Computed values

crystal; symmetry; method; result
YBi3C6N12; R3, no. 146; MACE-MPA-0 (machine-learned potential); "modulus of rigidity (Hill average) 17.35 GPa; VRH-averaged elastic modulus E 48.57 GPa; frequency of the highest optical mode at Γ in the computed cell 2244 cm-1; mixing energy relative to Y2C3N6 and Bi2C3N6 in the R-3c structure -1.089 meV/atom; Hill-averaged Poisson ratio 0.400; speed of sound (longitudinal, polycrystalline) 4.991 km/s"
TaPt2Ni; Pmmn, no. 59; EAM (force field); "modulus of rigidity (Hill average) 49.75 GPa; VRH-averaged elastic modulus E 138.0 GPa; Hill-averaged Poisson ratio 0.387; speed of sound (longitudinal, polycrystalline) 3.877 km/s; transverse sound velocity vt of the polycrystalline aggregate 1.665 km/s; Debye temperature from elastic constants 229.3 K"
Zr3Ti4As4; Immm, no. 71; MACE-MPA-0 (machine-learned potential); "modulus of rigidity (Hill average) 66.58 GPa; VRH-averaged elastic modulus E 176.6 GPa; Hill-averaged Poisson ratio 0.326"
PdNi7; R-3m, no. 166; PET-OMat-S (machine-learned potential); "modulus of rigidity (Hill average) 85.77 GPa; VRH-averaged elastic modulus E 224.8 GPa; elastic stiffness coefficient c11 333.3 GPa; elastic stiffness coefficient c12 141.4 GPa; elastic stiffness coefficient c13 118.5 GPa; elastic stiffness coefficient c33 355.6 GPa"
Cd3ZnSSe3; Amm2, no. 38; PET-OMat-S+D3(BJ) (machine-learned potential); "modulus of rigidity (Hill average) 17.01 GPa; VRH-averaged elastic modulus E 46.14 GPa; Hill-averaged Poisson ratio 0.356; speed of sound (longitudinal, polycrystalline) 3.782 km/s; transverse sound velocity vt of the polycrystalline aggregate 1.788 km/s; Debye temperature from elastic constants 201.7 K"
Fe5Al6; Immm; MEAM (force field); "modulus of rigidity (Hill average) 51.18 GPa; VRH-averaged elastic modulus E 132.1 GPa; Hill-averaged Poisson ratio 0.290; speed of sound (longitudinal, polycrystalline) 5.905 km/s; transverse sound velocity vt of the polycrystalline aggregate 3.210 km/s; Debye temperature from elastic constants 448.8 K"
Mn4PdPtNi6; C2/m, no. 12; MACE-MPA-0 (machine-learned potential); "modulus of rigidity (Hill average) 74.40 GPa; VRH-averaged elastic modulus E 192.1 GPa; frequency of the highest optical mode at Γ in the computed cell 258.2 cm-1; mixing energy relative to Mn2PtNi3 and Mn2PdNi3 in the Cmmm structure -1.356 meV/atom; Hill-averaged Poisson ratio 0.291; speed of sound (longitudinal, polycrystalline) 5.162 km/s"
Rb2Be8AsP5; P2/m, no. 10; PET-MAD-S 1.6 (machine-learned potential); "modulus of rigidity (Hill average) 52.17 GPa; VRH-averaged elastic modulus E 123.7 GPa; frequency of the highest optical mode at Γ in the computed cell 664.5 cm-1; mixing energy relative to RbBe4P3 and RbBe4As3 in the R-3m structure 4.595 meV/atom; Hill-averaged Poisson ratio 0.186; speed of sound (longitudinal, polycrystalline) 6.738 km/s"
Hg3SSe2; Cc, no. 9; Stillinger-Weber (force field); "modulus of rigidity (Hill average) 20.43 GPa; VRH-averaged elastic modulus E 54.72 GPa; frequency of the highest optical mode at Γ in the computed cell 336.9 cm-1; Hill-averaged Poisson ratio 0.339; speed of sound (longitudinal, polycrystalline) 3.221 km/s; transverse sound velocity vt of the polycrystalline aggregate 1.589 km/s"
Fr3RbCu3Ag; Fmmm, no. 69; GGA-PBEsol; "modulus of rigidity (Hill average) 6.53 GPa; VRH-averaged elastic modulus E 16.28 GPa; frequency of the highest optical mode at Γ in the computed cell 81.57 cm-1; mixing energy relative to Fr3RbAg4 and Fr3RbCu4 in the Pmmm structure 2.449 meV/atom; Hill-averaged Poisson ratio 0.248; speed of sound (longitudinal, polycrystalline) 1.815 km/s"
Co2Sn3; P63/mmc; SevenNet-l3i5 (machine-learned potential); "modulus of rigidity (Hill average) 30.97 GPa; VRH-averaged elastic modulus E 84.53 GPa; elastic stiffness coefficient c11 141.9 GPa; elastic stiffness coefficient c12 89.77 GPa; elastic stiffness coefficient c13 84.39 GPa; elastic stiffness coefficient c33 135.9 GPa"
YCuSTe; P21/c, no. 14; SevenNet-0+D3(BJ) (machine-learned potential); "modulus of rigidity (Hill average) 25.34 GPa; VRH-averaged elastic modulus E 68.35 GPa; Hill-averaged Poisson ratio 0.348; speed of sound (longitudinal, polycrystalline) 4.190 km/s; transverse sound velocity vt of the polycrystalline aggregate 2.020 km/s; Debye temperature from elastic constants 245.6 K"
ordered Hf0.75Ti0.25O2; Immm, no. 71; PBE0; "modulus of rigidity (Hill average) 111.0 GPa; VRH-averaged elastic modulus E 286.7 GPa; mixing energy relative to TiO2 and HfO2 in the P42/mnm structure 22.27 meV/atom; Hill-averaged Poisson ratio 0.291; speed of sound (longitudinal, polycrystalline) 6.778 km/s; transverse sound velocity vt of the polycrystalline aggregate 3.679 km/s"
Hf4NbMoC2N4; P1, no. 1; PET-MAD-S 1.6 (machine-learned potential); "modulus of rigidity (Hill average) 163.6 GPa; VRH-averaged elastic modulus E 403.9 GPa; frequency of the highest optical mode at Γ in the computed cell 675.6 cm-1; mixing energy relative to Hf4NbMoN6 and Hf4NbMoC6 in the Amm2 structure -21.83 meV/atom; Hill-averaged Poisson ratio 0.234; speed of sound (longitudinal, polycrystalline) 6.262 km/s"
Al4Zr3O12; R-3, no. 148; SevenNet-l3i5 (machine-learned potential); "modulus of rigidity (Hill average) 97.97 GPa; VRH-averaged elastic modulus E 253.7 GPa; elastic stiffness coefficient c11 349.3 GPa; elastic stiffness coefficient c12 165.8 GPa; elastic stiffness coefficient c13 134.3 GPa; elastic stiffness coefficient c33 299.1 GPa"
La2Pt2NiPd7; C2/m, no. 12; MACE-MPA-0 (machine-learned potential); "modulus of rigidity (Hill average) 49.12 GPa; VRH-averaged elastic modulus E 130.6 GPa; frequency of the highest optical mode at Γ in the computed cell 228.3 cm-1; mixing energy relative to LaPtPd4 and LaPtNi4 in the Cmmm structure -2.480 meV/atom; Hill-averaged Poisson ratio 0.330; speed of sound (longitudinal, polycrystalline) 4.205 km/s"
NaAgIn2Te4; I-42m, no. 121; GGA-PBEsol; "modulus of rigidity (Hill average) 8.59 GPa; VRH-averaged elastic modulus E 23.77 GPa; elastic stiffness coefficient c11 39.74 GPa; elastic stiffness coefficient c12 30.49 GPa; elastic stiffness coefficient c13 29.33 GPa; elastic stiffness coefficient c33 46.61 GPa"
LaPTe; Pnma, no. 62; SevenNet-l3i5 (machine-learned potential); "modulus of rigidity (Hill average) 22.01 GPa; VRH-averaged elastic modulus E 58.10 GPa; Hill-averaged Poisson ratio 0.320; speed of sound (longitudinal, polycrystalline) 3.755 km/s; transverse sound velocity vt of the polycrystalline aggregate 1.933 km/s; Debye temperature from elastic constants 212.3 K"
SrAsP2; P-1, no. 2; r²SCAN; "modulus of rigidity (Hill average) 27.75 GPa; VRH-averaged elastic modulus E 69.91 GPa; Hill-averaged Poisson ratio 0.259; speed of sound (longitudinal, polycrystalline) 4.662 km/s; transverse sound velocity vt of the polycrystalline aggregate 2.658 km/s; Debye temperature from elastic constants 306.1 K"
ordered In0.5Al0.5S; I4/mcm, no. 140; PET-MAD-S 1.6 (machine-learned potential); "modulus of rigidity (Hill average) 22.80 GPa; VRH-averaged elastic modulus E 57.33 GPa; elastic stiffness coefficient c11 70.48 GPa; elastic stiffness coefficient c12 27.73 GPa; elastic stiffness coefficient c13 8.95 GPa; elastic stiffness coefficient c33 126.9 GPa"
RhPtGe2; Pmn21, no. 31; PET-OMat-S (machine-learned potential); "modulus of rigidity (Hill average) 61.08 GPa; VRH-averaged elastic modulus E 161.8 GPa; Hill-averaged Poisson ratio 0.324; speed of sound (longitudinal, polycrystalline) 4.541 km/s; transverse sound velocity vt of the polycrystalline aggregate 2.316 km/s; Debye temperature from elastic constants 305.6 K"
Zr2Ta2WC5; C2/m, no. 12; PET-MAD-S 1.6 (machine-learned potential); "modulus of rigidity (Hill average) 157.3 GPa; VRH-averaged elastic modulus E 390.6 GPa; Hill-averaged Poisson ratio 0.241; speed of sound (longitudinal, polycrystalline) 6.403 km/s; transverse sound velocity vt of the polycrystalline aggregate 3.739 km/s; Debye temperature from elastic constants 544.9 K"
Zr2Ta3C5; I4/mmm, no. 139; MACE-MPA-0 (machine-learned potential); "modulus of rigidity (Hill average) 211.1 GPa; VRH-averaged elastic modulus E 521.2 GPa; elastic stiffness coefficient c11 602.1 GPa; elastic stiffness coefficient c12 220.5 GPa; elastic stiffness coefficient c13 161.7 GPa; elastic stiffness coefficient c33 650.2 GPa"
La2AgIn3; P3m1, no. 156; PET-OMAD-S (machine-learned potential); "modulus of rigidity (Hill average) 28.92 GPa; VRH-averaged elastic modulus E 74.09 GPa; elastic stiffness coefficient c11 104.2 GPa; elastic stiffness coefficient c12 54.08 GPa; elastic stiffness coefficient c13 35.36 GPa; elastic stiffness coefficient c33 68.65 GPa"